Compound	Case	Theory	Remark	Result
non-crystalline HfO2 with 6.7 OH nm⁻², on which O-H* + MoOF4 → O-MoOF3* + HF has taken place	reaction MoOF3* + H2 → MoHOF2* + HF, 1.19 nm² cell	rev-vdW-DF2//r2SCAN+rVV10	not checked against measurements; one patch of a glass that a learned potential made; the precursor's own reaction is doubtful	reaction energy (from the separated reactants to the adsorbed products) 0.88 eV; reaction energy (from the separated reactants to the separated products) 1.35 eV; desorption energy of the gaseous product 0.47 eV
clean (100) surface of TiN	reaction [CH3O]* + Mo(cht)(CO)3 → [CH3O]Mo(cht)(CO)2* + CO (Mo(cht)(CO)3 = tricarbonyl(cycloheptatriene)molybdenum) at a full inhibitor layer of trimethoxy(propyl)silane (bound by Si(nPr)(OMe)3 → SiC5H13O2* + CH3O*; 1.7 per nm²), 1.78 nm² cell	optB88-vdW//r2SCAN+rVV10	not checked against measurements; a spectator ligand has slipped on or left its metal	reaction energy (from the separated reactants to the adsorbed products) 0.85 eV
clean W(110) surface	reaction AlMe2(OiPr) → AlMe(OiPr)* + Me* (AlMe2(OiPr) = isopropoxodimethylaluminium) at a full inhibitor layer of butanethiol (bound by BuSH → C4H9S* + ½ H2; 6.1 per nm²), 1.48 nm² cell	r2SCAN+rVV10	not checked against measurements; the inhibitors move aside, over an unknown barrier	reaction energy (from the separated reactants to the adsorbed products) 2.35 eV
OH-terminated a-MoO3 (4.1 OH/nm²) as a model for molybdenum native oxide	reaction O-H* + Ru(EtCp)(dmpd) → O-Ru(dmpd)* + EtCpH (Ru(EtCp)(dmpd) = (2,4-dimethylpentadienyl)(ethylcyclopentadienyl)ruthenium), 1.46 nm² cell	rev-vdW-DF2//r2SCAN+rVV10	not checked against measurements; one patch of a glass that a learned potential made	reaction energy (from the separated reactants to the adsorbed products) -0.68 eV; reaction energy (from the separated reactants to the separated products) 0.24 eV; desorption energy of the gaseous product 0.92 eV
amorphous SiO2 with 4.1 OH per 100 Å² of surface	reaction O-[C3H9Si]* + Cu(hfac)2 → O-Cu(hfac)* + [C3H9Si]hfac (Cu(hfac)2 = bis(hexafluoroacetylacetonato)copper) at a full inhibitor layer of (dimethylamino)trimethylsilane (bound by SiMe3(NMe2) + H* → SiC3H9* + C2H7N; 2.8 per nm²), less one molecule per cell,, 1.45 nm² cell	HSE06-D3(BJ)//r2SCAN+rVV10	not checked against measurements; one patch of a glass that a learned potential made; the slab has a lower form	reaction energy (from the separated reactants to the adsorbed products) 1.01 eV; reaction energy (from the separated reactants to the separated products) 1.45 eV
amorphous Si3N4 with 4.3 NH2 and 4.3 NH per nm²	reaction C8H18O3P* + H* → C8H18 + HO3P* at a full inhibitor layer of octylphosphonic acid (bound by OctPO3H2 + NH2* → PC8H18O3* + NH3; 4.3 per nm²), 1.16 nm² cell	rev-vdW-DF2//r2SCAN+rVV10	r2SCAN+rVV10 missed its lab check on layers' densities and losses; its edge-sharing tetrahedra may be unusually reactive; one patch of a glass that a learned potential made; other bonds change too; the slab has a lower form	reaction energy (to the adsorbed products) 2.50 eV; reaction energy (to the separated products) 3.04 eV; desorption energy of the gaseous product 0.54 eV
clean Ru(0001) surface	reaction Ru(tmm)(CO)3 → C7H5O3Ru* + H* (by C-H scission; Ru(tmm)(CO)3 = tricarbonyl(trimethylenemethane)ruthenium) at a full inhibitor layer of 1-hexene (bound by BuCHCH2 → C6H11* + ½ H2; 4.4 per nm²), 1.57 nm² cell	r2SCAN+rVV10	not checked against measurements; the inhibitors move aside, over an unknown barrier	reaction energy (from the separated reactants to the adsorbed products) 0.93 eV
clean Cu(111) surface	reaction HfCl4 → HfCl3* + Cl* at a full inhibitor layer of isopropanol (bound by iPrOH → C3H7O* + ½ H2; 3.4 per nm²), less one molecule per cell,, 1.48 nm² cell	rev-vdW-DF2//r2SCAN+rVV10	not checked against measurements	reaction energy (from the separated reactants to the adsorbed products) -0.52 eV